Simulation summary

Ti2HfN3 (Immm) was studied in PBEsol, where its mean density of states in a window of roughly ±0.2 eV centred on E<sub>F</sub> equals 0.400 states/eV per atom, its Voigt–Reuss–Hill shear modulus equals 180.4 GPa, its Hill-averaged Young's modulus equals 446.7 GPa, its direction-averaged Drude plasma frequency equals 7.113 eV, its (ρλ)_avg over directions equals 7.183 10⁻¹⁶ Ω m² and its Voigt-Reuss-Hill Poisson ratio ν<sub>VRH</sub> equals 0.238.

Within PBEsol, ordered Sn<sub>0.2</sub>Ge<sub>0.8</sub> (R3m) is found to have a mean density of states in a window of roughly ±0.2 eV centred on E<sub>F</sub> of 0.055 states/eV per atom, a Voigt–Reuss–Hill shear modulus of 36.09 GPa, a Hill-averaged Young's modulus of 90.08 GPa, a single-crystal elastic constant C11 of 110.7 GPa, a single-crystal elastic constant C12 of 38.21 GPa and a single-crystal elastic constant C13 of 29.11 GPa.

Mg2RuGa3 (R-3m) (-1% biaxial strain in the (0001) plane) was studied in LDA, where its mean density of states in a window of roughly ±0.2 eV centred on E<sub>F</sub> equals 0.382 states/eV per atom.

HfNbN2 (P63/mmc) was studied in PBEsol+SOC (remark: doubtful), where its mean density of states in a window of roughly ±0.2 eV centred on E<sub>F</sub> equals 0.477 states/eV per atom.

Within HISS, TiF (titanium monofluoride) (R-3m) (at a pressure of 6 GPa) is found to have a mean density of states in a window of roughly ±0.2 eV centred on E<sub>F</sub> of 0.224 states/eV per atom and an average Fermi velocity of 1.527 10⁵ m/s.

WNbSSe<sub>3</sub> (P3m1) ((0001) biaxial strain, ε = -1.6%) was studied in r2SCAN+D3(BJ), where its mean density of states in a window of roughly ±0.2 eV centred on E<sub>F</sub> equals 0.491 states/eV per atom, its energy relative to the unstrained structure equals 8.051 meV per atom and its average in-plane stress (σ<sub>xx</sub> + σ<sub>yy</sub>)/2 (tensile > 0) equals -3.907 GPa.

Within r2SCAN+D3(BJ), TaVMoS6 (P3m1) is found to have a mean density of states in a window of roughly ±0.2 eV centred on E<sub>F</sub> of 0.290 states/eV per atom, a spin polarization P close to the Fermi level of -44.90 % and a maximum spin magnetic moment on a single atom of 0.991 Bohr magnetons.

PdNiBi (P-62m) was studied in PBEsol (remark: doubtful), where its mean density of states in a window of roughly ±0.2 eV centred on E<sub>F</sub> equals 0.481 states/eV per atom.

PtFe<sub>2</sub>Mn (R-3m) (with the lattice vectors of MnFe<sub>2</sub>Ni) was studied in HSE06, where its mean density of states in a window of roughly ±0.2 eV centred on E<sub>F</sub> equals 0.506 states/eV per atom, its spin polarization P close to the Fermi level equals -50.71 % and its maximum spin magnetic moment on a single atom equals 3.782 Bohr magnetons.

SrZrPd2 (P4/mmm) (-1.5% biaxial strain in the (001) plane) was studied in rev-vdW-DF2, where its mean density of states in a window of roughly ±0.2 eV centred on E<sub>F</sub> equals 0.675 states/eV per atom, its average Fermi velocity equals 4.014 10⁵ m/s, its energy relative to the unstrained structure equals 4.845 meV per atom and its average in-plane stress (σ<sub>xx</sub> + σ<sub>yy</sub>)/2 (tensile > 0) equals -2.292 GPa.

InY<sub>2</sub>Mg (Fm-3m) (with the lattice vectors of MgSc<sub>2</sub>In) was studied in SCAN, where its mean density of states in a window of roughly ±0.2 eV centred on E<sub>F</sub> equals 0.606 states/eV per atom and its average Fermi velocity equals 2.917 10⁵ m/s.

Within PBEsol+SOC, ZrMoZn6 (P4/mmm) is found to have a mean density of states in a window of roughly ±0.2 eV centred on E<sub>F</sub> of 0.663 states/eV per atom.

HfAg2Zn (Fm-3m) was studied in SCAN, where its mean density of states in a window of roughly ±0.2 eV centred on E<sub>F</sub> equals 0.337 states/eV per atom and its average Fermi velocity equals 6.700 10⁵ m/s.

Within rev-vdW-DF2, Hf<sub>3</sub>NbC<sub>4</sub> (Pmmm) is found to have a mean density of states in a window of roughly ±0.2 eV centred on E<sub>F</sub> of 0.223 states/eV per atom.

AlCoNiTi (F-43m) (at a pressure of 8 GPa) was studied in LDA (VWN), where its mean density of states in a window of roughly ±0.2 eV centred on E<sub>F</sub> equals 0.885 states/eV per atom and its average Fermi velocity equals 2.708 10⁵ m/s.

Within PBEsol+SOC, MoVSe<sub>3</sub>Te (P3m1) (with the lattice vectors of TaMoSe<sub>3</sub>Te) is found to have a mean density of states in a window of roughly ±0.2 eV centred on E<sub>F</sub> of 0.322 states/eV per atom, a maximum spin magnetic moment on a single atom of 0.893 Bohr magnetons and a largest absolute orbital contribution to an atom's magnetic moment of 0.009 Bohr magnetons.